Computed values

Zinc on the silicon site in 4H-SiC (4H polytype, charge -1, spin 1/2, on the hexagonal site of Si, about Cs symmetry, nucleus: C with 4 Si at 1.89 to 1.90 Å, 2.93 Å from the atom with the most spin, mean of 2 alike) was studied in DFT-HSE06, where its ¹³C hyperfine tensor eigenvalue with the smallest absolute value equals 5.02 MHz, its ¹³C hyperfine principal value A_2 (intermediate in magnitude) equals 5.29 MHz, its largest-magnitude principal value of the ¹³C hyperfine tensor equals 23.3 MHz and its core spin-polarisation contribution to the ¹³C Fermi contact term equals -6.64 MHz.